Computed values

crystal; symmetry; functional; formation energy from the elements [eV atom⁻¹]
Ga2LiNaS4; I-4; GGA-PBEsol; -0.99
Cl4In2Se; I4/mmm; r2SCAN+SOC; -0.66